{"formula": "trigonal LiNbO₃", "case": "substitutional Mn impurity at the Nb site", "xc": "r²SCAN", "net atomic charge of Mn from Bader analysis, defect charge state +2 [e]": 2.15, "net atomic charge of Mn from Bader analysis, defect charge state +1 [e]": 2.11, "net atomic charge of Mn from Bader analysis, defect charge state 0 [e]": 2.07, "net atomic charge of Mn from Bader analysis, defect charge state -1 [e]": 2.03, "net atomic charge of Mn from Bader analysis, defect charge state -2 [e]": 1.87, "net atomic charge of Mn from Bader analysis, defect charge state -3 [e]": 1.63}
{"formula": "GaAlSb₂", "sg": "No. 115", "case": "substitutional Mn impurity at the Ga site, an ordered alloy", "xc": "r²SCAN+rVV10", "net atomic charge of Mn from Bader analysis, defect charge state 0 [e]": 0.75, "net atomic charge of Mn from Bader analysis, defect charge state -1 [e]": 0.77}
{"formula": "cuprite (Cu₂O)", "case": "interstitial Mn atom", "xc": "r²SCAN", "remark": "the guest may have taken a host atom's site", "net atomic charge of Mn from Bader analysis, defect charge state +1 [e]": 1.09}